Computed values

Formula; Case; Method; Remark; Common logarithm of the net per-site reaction rate in s⁻¹ at 150 °C, competition from other reactions ignored; Common logarithm of the net per-site reaction rate in s⁻¹ at 250 °C, competition from other reactions ignored; Common logarithm of the net per-site reaction rate in s⁻¹ at 350 °C, competition from other reactions ignored
methylated a-SiO2 (SiOCH model) with 2.8 Si-CH3 and 1.4 OH per nm²; "reaction Ru(chd)(CO)3 → Ru(chd)(CO)2* + CO (Ru(chd)(CO)3 = tricarbonyl(1,3-cyclohexadiene)ruthenium) at a full inhibitor layer of bis(dimethylamino)dimethylsilane (bound by SiMe2(NMe2)2 + H* → SiC4H12N* + C2H7N; 0.7 per nm²), A = 1.45 nm², P = 10 Pa"; transition-state theory on ωB97M-V//r²SCAN+rVV10; "not checked against measurements; a spectator ligand has slipped on or left its metal; from a constrained structure, not a true saddle; one patch of a glass that a learned potential made; the constraint may raise the top; the slab may have a lower form; the true top may be higher; with estimated vibrations"; -19.9; -16.3; -13.9